A (0 1 0)-oriented surface of monoclinic Al5As3Sb2 [Cm] (film 6.2 angstroms in thickness) was studied in MS0, where its EA equals 5.0 eV.
Within HSE06+D3(BJ), an isolated sheet of orthorhombic CaThBr6 [Pmma] (2 layers thick) (remark: doubtful: the cell may not be fully relaxed) is found to have an EA of 3.9 eV.
The (001) surface of VNbO4 [I41/a] (7.6 Å film) was studied in r2SCAN+D3(BJ)-ATM, where its EA equals 4.7 eV.
Within vdW-DF2, the (11-20) surface of Mg2Cd2S3Te [P3m1] (10.5 Å film) is found to have an EA of 4.3 eV.
Within PBEsol+D3, a sheet of InGa2Te2Se [Cm] (2 layers) is found to have an EA of 3.9 eV.
Within r2SCAN+D3(BJ), an isolated sheet of hexagonal YFBr2 [P6_3/mmc] (1 ML) is found to have an EA of 3.4 eV.
Within HSE06, the (11-20) surface of MgPbSe2 [R3m] (6.0 Å film) is found to have an EA of 3.1 eV.
A (1 0 0)-oriented surface of orthorhombic potassium tin tribromide [Cmcm] (film 6.4 angstroms in thickness) was studied in r²SCAN, where its EA equals 2.8 eV.
An isolated sheet of ZrSnSe4 was studied in HSE06, where its EA equals 5.4 eV.
Within mBEEF, a (1 1 0)-oriented surface of orthorhombic strontium tungsten oxide [Cmc2_1] (film 11.2 angstroms in thickness) (remark: doubtful: the cells may differ in a second way, such as a distortion that only some of them made, so their differences needn't come from the stated change) is found to have an EA of 2.9 eV.
A (0 1 0)-oriented surface of orthorhombic TlCdBr3 [Pnma] (film 8.2 angstroms in thickness) was studied in HSE06 (remark: doubtful: a label or description may not fit the structure that was computed), where its EA equals 2.6 eV.
A (1 0 1)-oriented surface of tetragonal La2Pd2O5 [P4_2/m] (film 8.5 angstroms in thickness) was studied in HISS, where its EA equals 3.1 eV.
Within PBEsol, a (11-20) thin film of Sr2BiI (roughly 10 angstroms thick, using the ordered phase's crystallographic axes) is found to have an EA of 2.9 eV.
A sheet of V2Se3 was studied in HISS (remark: doubtful: the k-points may have missed a band edge, or a crossing of bands), where its EA equals 5.3 eV.
A (0 1 0)-oriented surface of monoclinic Ge3SSeTe [Cm] (film 5.9 angstroms in thickness) was studied in r²SCAN, where its EA equals 4.2 eV.
Within HSE06, a (1 0 0)-oriented surface of orthorhombic MgCd2Zn2S5 [Imm2] (film 7.9 angstroms in thickness) is found to have an EA of 3.6 eV.
A (1 1 0)-oriented surface of monoclinic Rb2TeO2F4 [C2/m] (film 10.4 angstroms in thickness) was studied in r2SCAN+D4, where its EA equals 1.9 eV.
A (0 1 0)-oriented surface of double perovskite La2ZnIrO6 (film 5.7 angstroms in thickness) was studied in r2SCAN+D3(BJ), where its EA equals 4.3 eV.
Within HSE06, the (110) surface of CaTi2WO8 [C2/m] (14.1 Å film) is found to have an EA of 5.1 eV.
A (1 0 0)-oriented surface of monoclinic YAgS2 [P2/m] (film 6.5 angstroms in thickness) was studied in r²SCAN, where its EA equals 2.8 eV.
A (0 1 0)-oriented surface of monoclinic FeBi2SnO6 [P2_1/c] (film 6.0 angstroms in thickness) was studied in HSE06, where its EA equals 2.9 eV.
The (100) surface of MgCd2S2Se [Imm2] (6.2 Å film) was studied in PBEsol, where its EA equals 4.0 eV.
W substituting for Mo (site 3 of 3) in a sheet of TaMo3ReS10 (1 in 6) was studied in r²SCAN, where its EA equals 4.8 eV.
A (1 1 0)-oriented surface of tetragonal Hg2STe [I-42d] (film 6.6 angstroms in thickness) was studied in r2SCAN+SOC, where its EA equals 4.3 eV.
Within PBEsol, a (0 0 1)-oriented surface of tetragonal CsO4Br [I4_1/amd] (film 18.5 angstroms in thickness) is found to have an EA of 4.0 eV.
Within HSE06, a (1 0 0)-oriented surface of monoclinic InAl2Sb3 [C2] (film 13.3 angstroms in thickness) is found to have an EA of 3.8 eV.
A (1 0 0)-oriented surface of orthorhombic caesium calcium bromide [Cmcm] (film 6.4 angstroms in thickness) was studied in PBEsol, where its EA equals 1.6 eV.
A (110) thin film of LiCaCoH6 (thickness ~9 Å, F replacing the outermost H atoms) was studied in HSE06, where its EA equals 2.7 eV.
Within r2SCAN+rVV10, a (0 0 1)-oriented surface of monoclinic FeBi2F8 [C2/m] (film 8.8 angstroms in thickness) is found to have an EA of 1.9 eV.
A (0 1 0)-oriented surface of orthorhombic CdHg4S2Se3 [Imm2] (film 8.5 angstroms in thickness) was studied in r2SCAN+D3(BJ), where its EA equals 4.7 eV.
Within SCAN+rVV10, a (11-20)-oriented surface of rhombohedral potassium azide [R-3m] (film 4.1 angstroms in thickness) is found to have an EA of 0.8 eV.
Within r²SCAN, the (11-20) surface of Ra2AsI [R-3m] (4.9 Å film) is found to have an EA of 1.7 eV.